First-principles data

D019 GaMn3 (P6_3/mmc, hexagonal) was studied in r2SCAN, where its rate of change of the top mode's frequency with pressure equals 4.7 cm-1/GPa, its mode Grüneisen parameter γ(ω_max) equals 1.56, its lowest mode Grüneisen parameter γ_i, excluding modes below 50 cm-1 equals 1.0 and its K equals 84 GPa.
Within HSE06 with spin–orbit coupling, p-type transport in β2-ThNa2F6 is found to have a thermopower S with 1e+18 carriers/cm³ at 300 K of 755 uV/K, a thermopower S with 1e+19 carriers/cm³ at 300 K of 557 uV/K, a thermopower S with 1e+20 carriers/cm³ at 300 K of 358 uV/K and a thermopower S with 1e+21 carriers/cm³ at 300 K of 162 uV/K.
Within r2SCAN+rVV10, HgLiPO4 (P-42_1m, tetragonal) (T = 600 K) is found to have a median speed of heat-carrying phonons along the lowest-κ direction of 1.4 km/s and a median relaxation time τ of the heat carriers in the most thermally resistive direction of 17 ps.
MnMg4Te4Se (I-4, tetragonal) was studied in r2SCAN+rVV10 and HSE06 (remark: signs depend on the cell's orientation), where its piezoelectric stress constant (e14) equals 0.12 C m⁻², its piezoelectric stress constant (e15) equals 0.09 C m⁻², its piezoelectric stress constant (e31) equals 0.09 C m⁻² and its piezoelectric stress constant (e36) equals 0.12 C m⁻².
Ga2TeSe2 (Cc, monoclinic) was studied in r2SCAN and r2SCAN+rVV10, where its static ε_r equals 10.9.
V2SnCaO8 (C2/m, monoclinic) was studied in r2SCAN, where its specific heat at constant volume at 298 K equals 0.561 kJ/(kg K).
Within r2SCAN, TlScS2 (P63/mmc) is found to have an average self-force constant of Tl of 27 N/m, an average self-force constant of Sc of 121 N/m and an average self-force constant of S of 96 N/m.
Within r2SCAN, FeWB (Pnma, orthorhombic) is found to have a tungsten phonon band centre of 151 1/cm, an iron phonon band centre of 267 1/cm and a boron phonon band centre of 530 1/cm.
Ca6Te5Se (C2/m, monoclinic) was studied in r2SCAN with spin–orbit coupling, where its S (undoped, 900 K) equals -235 uV/K.
Within r2SCAN+rVV10, MgCu2SiTe3S (Cm, monoclinic) is found to have a root mean square displacement (RMSD) of S along the crystallographic a axis at 298 K of 0.102 Å, an rms displacement of S along the b axis at 298 K of 0.107 Å and a root mean square atomic displacement (S, ∥ c, 298 K) of 0.098 Å.
Within r2SCAN, Fe7Pt (Im-3m) (remark: without LO-TO splitting) is found to have a maximum zone-center phonon frequency (no LO-TO splitting) of 307 1/cm.
C8H6O5Zn (C2/c, monoclinic) was studied in r2SCAN and r2SCAN+rVV10, where its maximum polar LO phonon wavenumber equals 3360 1/cm.
Ti2MgO5 (Cmc2_1, orthorhombic) was studied in r2SCAN (remark: signs depend on the cell's orientation), where its frequency-doubling coefficient d33 equals 4.73 pm/V, its frequency-doubling coefficient d31 equals -0.14 pm/V and its frequency-doubling coefficient d32 equals 0.11 pm/V.
P-type transport in Zn2TeS (Cm, monoclinic) was studied in HSE06 with spin–orbit coupling, where its thermopower S with 1e+18 carriers/cm³ at 600 K equals 598 uV/K, its thermopower S with 1e+19 carriers/cm³ at 600 K equals 402 uV/K, its thermopower S with 1e+20 carriers/cm³ at 600 K equals 215 uV/K and its thermopower S with 1e+21 carriers/cm³ at 600 K equals 48 uV/K.
Within r2SCAN+rVV10 and r2SCAN, rock-salt CsH (Fm-3m) is found to have a ν of the strongest IR band of 438 1/cm, an infrared intensity I_IR of the strongest IR-active phonon of 3641 km/mol, an IR intensity summed over all modes of 3641 km/mol and a maximum polar LO phonon wavenumber of 726 1/cm.
MgSrB2O5 (P2_1/c, monoclinic) was studied in r2SCAN, where its average self-force constant of Sr equals 119 N/m, its average self-force constant of Mg equals 197 N/m, its average self-force constant of B equals 638 N/m and its average self-force constant of O equals 355 N/m.